Formula & Symmetry & Case & Functional & Remark & Substitution energy [eV] \\
\hline
MgCd2ZnTe4 & Pm & aluminum atom occupying a zinc lattice site, 1 out of 4 & LDA & doubtful: it includes the strain energy of another functional's geometry & 0.64 \\
Rb2Zn3S4 & Ibam & antimony atom occupying a sulfur lattice site, 1 out of 16 & r2SCAN+D3(BJ) & - & 3.27 \\
Cu3AsS4 & P-43m & sodium atom occupying an arsenic lattice site, 1 out of 4 & mBEEF & doubtful: it includes the strain energy of another functional's geometry & -0.58 \\
RbSn2Br5 & Fmmm & potassium atom occupying a rubidium lattice site, 1 out of 4 & LDA & doubtful: it includes the strain energy of another functional's geometry & 0.14 \\
In7N3P3As & Cm & zinc atom occupying an indium lattice site (site 3 of 7), 1 out of 14 & r2SCAN & - & 0.38 \\
lead tetroxide (Pb3O4) & Pbam & iron atom occupying a lead lattice site (site 2 of 2), 1 out of 12 & r2SCAN+rVV10 & doubtful: it relaxed to a cell whose proportions differ from the given one's by over 8% & 0.67 \\
Ga3Al5P5Sb3 & Pmm2 & boron atom occupying an aluminum lattice site (site 2 of 5), 1 out of 10 & PBEsol+D3(BJ) & doubtful: it includes the strain energy of another functional's geometry & 1.38 \\
PuRuB4 & Cmmm & tungsten atom occupying a plutonium lattice site, 1 out of 4 & LDA & not the ground state; doubtful: it includes the strain energy of another functional's geometry & 3.52 \\
In2Al6As3Sb5 & R3m & tellurium atom occupying an antimony lattice site (site 5 of 5), 1 out of 15 & r2SCAN+D3(BJ)-ATM+SOC & doubtful: it includes the strain energy of another functional's geometry & 0.53 \\
YAuOSe & Cmme & hydrogen atom occupying an oxygen lattice site, 1 out of 8 & HSE06 & doubtful: it includes the strain energy of another functional's geometry & 5.16 \\
Nb3S & C2 & nitrogen atom occupying a sulfur lattice site, 1 out of 8 & N12 & doubtful: it includes the strain energy of another functional's geometry & 1.80 \\
IrBiSe & P213 & Te substituting for Bi, 1 in 8 & vdW-DF-cx & doubtful: it includes the strain energy of another functional's geometry & 0.06 \\